First-principles data

* SnHfSr2N4 (space group C2/m): PBEsol (remark: doubtful) hole effective mass m_h* harmonically averaged over directions 0.437 m_e